Simulation summary

Task: estimate the r2SCAN with semicore states result for a Ga atom (bonded to 5 O at 1.84 to 2.00 Å) in Ga-Zn-O in the amorphous phase (Ga:Zn at. ratio 2:1) (melt-quench model no. 8, without defects) (remark: such values missed their lab check; a learned potential made the glass).
Answer: NQCC C_Q for Ga-71 16.4 MHz

Task: estimate the r2SCAN result for Sb migration by the vacancy mechanism in WC (space group P-6m2) (on W's site, paired with a vacancy of W).
Answer: Bader charge on Sb at the saddle point 1.44 e, magnetic moment of Sb at the transition state 0 μ_B, V_rel (saddle point) 5.2 Å^3, closest Sb-C contact in the saddle-point configuration 2.26 Å and closest Sb-W contact in the saddle-point configuration 2.83 Å

Q: What does HSE06 give for a complex of germanium incorporated on the silicon sublattice and gallium incorporated on the silicon sublattice (Ge_Si–Ga_Si) in alpha-quartz silica (charge 0, spin 1/2, about C1 symmetry, nucleus: Ge with 4 O at 1.71 to 1.81 Å, part of the defect, 1.81 Å from the atom with the most spin) (remark: HSE06, which gave the structure, may spread the hole too far; the isotropic part lacks core polarization)?
A: The isotropic ⁷³Ge hyperfine constant is 17.1 MHz and the uniaxial part (A∥ − A_iso)/2 of the Ge-73 hyperfine tensor is 0.41 MHz.

Q: What does r2SCAN+rVV10//rev-vdW-DF2 give for SiH3CH3* → SiH2CH3* + H* on NiSi2(111), Si-terminated, 5.2 CH2CHCH2 nm⁻² precoverage (surface cell area 1.15 nm²) (remark: the same calculation in rev-vdW-DF2 missed its lab check on clean surfaces' barriers; the layer has a lower arrangement that the search missed; the surface itself rearranges; the search may have missed a lower arrangement of the layer)?
A: The transition-state level on the energy profile, with the gas-phase reactant as zero is 0.86 eV and the ΔE_TS relative to the clean surface (gas-phase reference for both) is 0.46 eV.

Task: estimate the CCSD(T)//ωB97X-D3(BJ) result for the gas-phase insertion TaI5 + GeH2 → Ta(GeH2I)I4 (remark: the same calculation in ωB97M-V missed its lab check on transition metals' reaction enthalpies; the bond is only partly broken in the product).
Answer: heat of reaction ΔH at 298 K -193.6 kJ mol⁻¹

Q: What does HSE06 give for Ga_As near the Al2O3/cation-terminated In0.5Ga0.5As(001) interface (at a depth of 0.7 Å in In0.5Ga0.5As from interface 2 with Al2O3, bottom In0.5Ga0.5As(001) face with cation termination, site with bonds to 2 Ga and 2 In) (remark: one site in one model; one charge is only metastable; includes a wider rearrangement of the stack; not converged with the cell's size; its depth differs with its charge; this method missed its lab check)?
A: The defect level (0/-2) above E_V of a-Al2O3 is 2.83 eV and the (0/-2) charge transition level below the CBM of amorphous Al2O3 is 2.60 eV.

Q: What does rev-vdW-DF2 give for the band of the Ga-O stretch of OH bonded to Ga (the higher in wavenumber of 2 such; one mode per cell) at the reacting site before the step O-H* + TiCl4 → O-TiCl3* + HCl on InGaZnO4 (amorphous, surface OH: 6.9 nm⁻²) (cell area 1.2 nm²) (remark: not checked against measurements; one small patch, and a learned potential made the glass)?
A: The per-cell infrared absorption intensity for light polarized normal to the surface is 24 km/mol.

Task: estimate the r2SCAN+rVV10 result for the AbBcA BaCcB to AbBcA CbAaC sliding transition in a bilayer of α-In2Se3-type In2S3 with the fourfold sides outward (ε_xx = ε_yy = -2%, atomic planes listed from the bottom, A/B/C for anions and a/b/c for cations) (remark: not checked against measurements; a layer's own planes slip at some shifts, so it may keep its form only by symmetry).
Answer: in-plane lattice parameter a constrained to the monolayer value with the stated strain applied 3.790 Å, shift in the vacuum electrostatic potential step, Δ(V_above − V_below) -1.6 mV, 2D ferroelectric polarization (half the magnitude of the out-of-plane dipole change per area on switching) 0.007 pC/m, interlayer BE 16.24 meV Å⁻² and maximum interlayer shear stress 336 MPa

Task: estimate the HSE06 on r2SCAN geometries result for InAlP2 (space group P-4m2) with 12.5% of the In atoms replaced by Ge (1.4×10²¹ cm⁻³) (ordered alloy, periodically repeated neutral dopants, lattice constants fixed at the undoped r2SCAN values, no SOC) (remark: not checked against measurements).
Answer: doping-induced valence band edge shift (aligned at the host cores) -0.053 eV, retained spectral weight at the valence band maximum (VBM) 96 %, fraction of the valence band edge state on germanium 0.8 %, E_v(minority spin) − E_v(majority spin) 0.030 eV, change in CBM energy due to doping, with the host atom cores as reference -0.091 eV and CBM spectral weight 97 %

Task: estimate the TASK on r2SCAN geometries result for AlP (F-43m) with S on 6.25% of the P sites (1.5×10²¹ cm⁻³) (periodic array of neutral dopants, at the undoped r2SCAN lattice, no spin-orbit coupling) (remark: not checked against measurements).
Answer: free-electron-to-donor ratio n/N_D 1

Q: What does r2SCAN+rVV10 give for Si/InP(110) (single adatom, bare surface) (remark: the adatom is metastable, as it's lower once it enters or rearranges the surface)?
A: The nearest P neighbor distance at the minimum-energy binding site is 2.24 Å, the height above the topmost atom of the clean surface at the most stable adsorption site is 1.00 Å, the q_Bader at the most stable adsorption site is 0.37 e and the abs(μ_spin) on the adatom (Hirshfeld, lowest site) is 0.00 μ_B.

Q: What does LC-ωPBE-D3(BJ)/SMD//B3LYP-D4 give for the aqueous oxidation of the Si-Si bond of SiF3-SiH3 (a cluster model of silicon) by H2O2 with F⁻ (3 further explicit waters, etchant at 1 mol/L, its parts already together, multistep oxidation) (remark: this method missed its lab check)?
A: The ΔG‡(25 °C, largest rise from reactants or any earlier minimum) is 80.2 kJ mol⁻¹ and the common logarithm of the transition-state theory (TST) rate per bond per second with 1 molar pre-associated etchant at 25 °C is -1.3.